r2SCAN+rVV10 run on hcp Er (10-10)/hexagonal BN (0001) (remark: this method failed a lab check: work of separation) finished: ideal work of separation = 0.419 J/m^2
r2SCAN+rVV10 run on cubic FeCo (110)/tetragonal SrHCl (001) (remark: this method failed a lab check: work of separation) finished: ideal work of separation = 0.559 J/m^2
r2SCAN+rVV10 run on fcc Pt (100)/zircon-type HfSiO4 (110) (remark: this method failed a lab check: work of separation) finished: ideal work of separation = 1.02 J/m^2
r2SCAN+rVV10 run on Cmcm Hf3AlN(001) on P63mc GaN(11-20) (remark: this method failed a lab check: work of separation) finished: ideal work of separation = 2.65 J/m^2